TASK run on •C≡Si3 defect near the SiO2/4H-SiC(1-100) interface, 4H-SiC side, 0.4 Å from interface no. 1 (remark: one site in one model; shallow levels aren't counted) finished: favored charge state with the Fermi energy at the 4H-SiC VBM = 0.00 e, stable charge state for E_F at the 4H-SiC conduction band minimum = -1 e